Calculated properties

Crystal, Space group, Case, Functional, Remark, Result
C2 Cd1 Ni1 O6, R-3, -, r2SCAN+rVV10, doubtful: it includes the strain energy of another functional's geometry, formation energy -1.51 eV/atom
Al3 Fe2 Pt1, P4/mmm, -, PET-OMat-S (machine-learned potential), -, volume 12.7 Å³/atom
Be1 Mg1 Pb4 S6, Cm, -, revTPSS, -, calculated smallest direct gap 2.092 eV
C1 O2, Pbcn, -, rVV10, -, electron effective mass 0.71 m_e
Ga1 N4 Sc2 Y1, Pmmm, -, r2SCAN meta-GGA, -, hole mass (harmonic mean over directions) 0.405 m_e
Al4 Co10 Ni1 Pt1, Imm2, -1.5% uniaxial strain along [100], SevenNet-0 (machine-learned potential), -, "energy relative to the unstrained cell 1.604 meV/atom; uniaxial stress, positive in tension -3.042 GPa"
Ba2Mg4GaSn3, P-4m2, "+1.5% uniaxial strain along [001], other dimensions held", GGA-PBEsol, -, calculated band gap 0.00 eV
Mo2 Ni1, I4/mcm, -, DFT-LDA, -, density of states within about 0.2 eV of the Fermi level 1.070 states/eV per atom
CaFeIrGe2, I-4m2, -, SevenNet-l3i5 (machine-learned potential), -, shear modulus (Hill average) 36.95 GPa; Young's modulus (Hill average) 97.42 GPa; elastic constant C11 137.2 GPa; elastic constant C12 59.10 GPa; elastic constant C13 68.47 GPa; elastic constant C33 138.3 GPa
Mn4 Pt3, R3, -, AM05, not the ground state; doubtful: it includes the strain energy of another functional's geometry, formation energy 0.01 eV/atom
Ga1 Se2 Ta2, R-3m, -1.5% biaxial strain in the (0001) plane, r2SCAN+D3(BJ), -, volume 19.2 Å³/atom
Y6ScInN8, P2/m, -, revTPSS, -, volume 14.0 Å³/atom
C1 In2 S1, I-42d, -, GGA-PBEsol, -, calculated band gap 0.64 eV
Ga2 O6 Si1 Zn1, P-6m2, at 2 GPa, HSE06 hybrid DFT, -, calculated smallest direct gap 0.319 eV
Au1 Ge1 Y1 Zn2, I4mm, -, vdW-DF-cx, -, formation energy -0.56 eV/atom
Au1 La5 S8, I-4, -, r2SCAN meta-GGA, -, volume 23.7 Å³/atom